DFT results

compound	symmetry	case	method	remark	result
Zn6SeS2Te3	P31m, No. 157	+1.6% biaxial strain in the (0001) plane, other dimensions held	GGA-PBEsol	-	E_strained − E_unstrained 5.049 meV per atom; average of the two in-plane principal stresses (tension taken as positive) 2.038 GPa
Al8AsP3Sb4	R3m, No. 160	+2% uniaxial strain along [11-20]	GGA-PBE	doubtful: it includes the strain energy of another functional's geometry	E_strained − E_unstrained -0.690 meV per atom
InScY2N4	I-4m2, No. 119	+4.5% biaxial strain in the (001) plane	GGA-PBE	-	E_strained − E_unstrained 42.42 meV per atom; average of the two in-plane principal stresses (tension taken as positive) 9.948 GPa
Ga5AlN6	R3	+0.8% uniaxial strain along [0001]	MACE-MPA-0 (machine-learned potential)	-	E_strained − E_unstrained 0.775 meV per atom; uniaxial stress σ (positive in tension) 2.692 GPa
Fe3Mn	R-3m, No. 166	+1% biaxial strain in the (11-20) plane	PET-OMat-S (machine-learned potential)	-	E_strained − E_unstrained 2.281 meV per atom; average of the two in-plane principal stresses (tension taken as positive) 3.110 GPa
WZ gallium arsenide	-	+1% biaxial strain in the (10-10) plane	Tersoff (force field)	-	E_strained − E_unstrained 1.934 meV per atom; average of the two in-plane principal stresses (tension taken as positive) 1.360 GPa
TiZrBa2O6	P4mm, No. 99	-2% biaxial strain in the (110) plane	rigid-ion Morse (force field)	doubtful	E_strained − E_unstrained 11.06 meV per atom; average of the two in-plane principal stresses (tension taken as positive) -6.715 GPa
Hf2Zr2CN3	Imm2	+2% biaxial strain in the (010) plane, other dimensions held	PET-OMAD-S (machine-learned potential)	-	E_strained − E_unstrained 17.06 meV per atom; average of the two in-plane principal stresses (tension taken as positive) 11.01 GPa
Hg2ZnCdTe4	P-42m, No. 111	+3% uniaxial strain along [001], other dimensions held	Stillinger-Weber (force field)	-	E_strained − E_unstrained 5.647 meV per atom; uniaxial stress σ (positive in tension) 1.842 GPa
chalcopyrite silver gallium selenide	-	-3.6% biaxial strain in the (001) plane	GGA-PBE	-	E_strained − E_unstrained 11.96 meV per atom; average of the two in-plane principal stresses (tension taken as positive) -2.060 GPa
ordered Mo0.75W0.25S2	Imm2, No. 44	+2% biaxial strain in the (010) plane, other dimensions held	GFN1-xTB (tight binding)	doubtful: it relaxed to a cell whose proportions differ from the given one's by over 8%	E_strained − E_unstrained 8.684 meV per atom; average of the two in-plane principal stresses (tension taken as positive) 3.800 GPa
ordered Sn0.25Ge0.625Si0.125	I-42m, No. 121	+2% biaxial strain in the (001) plane	GGA-PBEsol	-	E_strained − E_unstrained 6.221 meV per atom; average of the two in-plane principal stresses (tension taken as positive) 1.988 GPa
Sn2CuAg5	Pm, No. 6	+2% uniaxial strain along [010]	r2SCAN meta-GGA	doubtful	E_strained − E_unstrained 1.773 meV per atom
Sc3In2N5	I4/mmm	-3% biaxial strain in the (001) plane	revTPSS	-	E_strained − E_unstrained 32.21 meV per atom; average of the two in-plane principal stresses (tension taken as positive) -14.46 GPa
GaCoNa2O4	C2/m, No. 12	+2.4% uniaxial strain along [010]	GGA-PBEsol	-	E_strained − E_unstrained 4.777 meV per atom; uniaxial stress σ (positive in tension) 6.488 GPa
ordered SnSe0.25Te0.75	P4/mmm, No. 123	-1.5% biaxial strain in the (001) plane	r2SCAN meta-GGA	doubtful	E_strained − E_unstrained 6.459 meV per atom